First-principles data

r2SCAN predicts that FeNi9Pt2 (space group P4/mmm) has a Bader volume averaged over Fe sites of 10.2 Å³, a Bader volume averaged over Ni sites of 10.6 Å³ and a Bader volume averaged over Pt sites of 16.6 Å³.

r²SCAN+rVV10 predicts that Ti2TaTe6 (space group C2/m) has a Bader volume averaged over Ti sites of 10.9 Å³, a Bader volume averaged over Ta sites of 15.8 Å³ and a Bader volume averaged over Te sites of 34.9 Å³.

r²SCAN+U predicts that CsI6PuV (space group P312) has a Bader volume averaged over Cs sites of 41.6 Å³, a Bader volume averaged over Pu sites of 23.1 Å³, a Bader volume averaged over V sites of 13.8 Å³ and a Bader volume averaged over I sites of 52.3 Å³.

r2SCAN gives Nb4Ta2W (space group P-1) a Bader volume averaged over Ta sites of 17.9 Å³, a Bader volume averaged over Nb sites of 16.9 Å³ and a Bader volume averaged over W sites of 20.1 Å³.

r²SCAN+rVV10 gives LaMg3Bi3 (space group R-3) a Bader volume averaged over La sites of 25.0 Å³, a Bader volume averaged over Mg sites of 8.4 Å³ and a Bader volume averaged over Bi sites of 58.2 Å³.

r2SCAN gives Eu3O6Si (space group Cmc21) a Bader volume averaged over Eu sites of 16.2 Å³, a Bader volume averaged over Si sites of 2.9 Å³ and a Bader volume averaged over O sites of 15.2 Å³.

r2SCAN gives Sr2Si (space group P63/mmc) a Bader volume averaged over Sr sites of 22.3 Å³ and a Bader volume averaged over Si sites of 50.5 Å³.

r2SCAN gives PuMnBe2H8 (space group P-31m) a Bader volume averaged over Pu sites of 19.6 Å³, a Bader volume averaged over Mn sites of 10.5 Å³, a Bader volume averaged over Be sites of 1.8 Å³ and a Bader volume averaged over H sites of 6.8 Å³.

r2SCAN predicts that GaRu4Ti3 (space group Pmmm) has a Bader volume averaged over Ti sites of 9.0 Å³, a Bader volume averaged over Ru sites of 18.6 Å³ and a Bader volume averaged over Ga sites of 11.9 Å³.

r2SCAN predicts that Nb2Rh3Ta (space group P4/mmm) has a Bader volume averaged over Ta sites of 13.6 Å³, a Bader volume averaged over Nb sites of 13.7 Å³ and a Bader volume averaged over Rh sites of 17.6 Å³.

r2SCAN gives TiZr2 (space group Pnma) a Bader volume averaged over Zr sites of 21.6 Å³ and a Bader volume averaged over Ti sites of 21.2 Å³.

r²SCAN+rVV10 gives C15H16N4O (space group P-1) a Bader volume averaged over C sites of 9.6 Å³, a Bader volume averaged over H sites of 6.4 Å³, a Bader volume averaged over O sites of 16.8 Å³ and a Bader volume averaged over N sites of 12.9 Å³.

r2SCAN gives IKO6Sr2 (space group P21/c) a Bader volume averaged over K sites of 17.4 Å³, a Bader volume averaged over Sr sites of 17.5 Å³, a Bader volume averaged over I sites of 8.4 Å³ and a Bader volume averaged over O sites of 15.4 Å³.

r2SCAN predicts that Rh9SrY2 (space group R-3m) has a Bader volume averaged over Sr sites of 16.2 Å³, a Bader volume averaged over Y sites of 14.7 Å³ and a Bader volume averaged over Rh sites of 18.1 Å³.

r2SCAN gives Dy3SbO3 (space group C2/m) a Bader volume averaged over Dy sites of 15.2 Å³, a Bader volume averaged over Sb sites of 38.9 Å³ and a Bader volume averaged over O sites of 14.7 Å³.

r²SCAN+rVV10 gives Cl6GePbSn (space group P42nm) a Bader volume averaged over Pb sites of 24.4 Å³, a Bader volume averaged over Sn sites of 22.4 Å³, a Bader volume averaged over Ge sites of 16.4 Å³ and a Bader volume averaged over Cl sites of 33.8 Å³.

r2SCAN gives BeCrS7Sm3 (space group P63) a Bader volume averaged over Sm sites of 17.7 Å³, a Bader volume averaged over Be sites of 2.0 Å³, a Bader volume averaged over Cr sites of 9.5 Å³ and a Bader volume averaged over S sites of 26.4 Å³.

r2SCAN predicts that HfPtCu4 (space group F-43m) has a Bader volume averaged over Hf sites of 12.7 Å³, a Bader volume averaged over Pt sites of 20.4 Å³ and a Bader volume averaged over Cu sites of 11.6 Å³.

r2SCAN gives Y3Rh5Ga2 (space group P4/mbm) a Bader volume averaged over Y sites of 14.6 Å³, a Bader volume averaged over Rh sites of 21.9 Å³ and a Bader volume averaged over Ga sites of 12.4 Å³.

r2SCAN predicts that MnO5Pa (space group C2/c) has a Bader volume averaged over Mn sites of 6.5 Å³, a Bader volume averaged over Pa sites of 15.2 Å³ and a Bader volume averaged over O sites of 13.5 Å³.

r2SCAN predicts that NbCuGaAl (space group Pmmm) has a Bader volume averaged over Nb sites of 16.6 Å³, a Bader volume averaged over Cu sites of 14.9 Å³, a Bader volume averaged over Ga sites of 16.4 Å³ and a Bader volume averaged over Al sites of 10.8 Å³.

r2SCAN gives LaCeSi3 (space group Cmcm) a Bader volume averaged over La sites of 22.6 Å³, a Bader volume averaged over Ce sites of 23.3 Å³ and a Bader volume averaged over Si sites of 22.4 Å³.

r²SCAN+rVV10 predicts that Ba3SeS2 (space group P-3m1) has a Bader volume averaged over Ba sites of 28.0 Å³, a Bader volume averaged over Se sites of 42.4 Å³ and a Bader volume averaged over S sites of 38.0 Å³.

r2SCAN predicts that FeNi12In3 (space group P4/mmm) has a Bader volume averaged over Ni sites of 11.9 Å³, a Bader volume averaged over Fe sites of 10.2 Å³ and a Bader volume averaged over In sites of 14.0 Å³.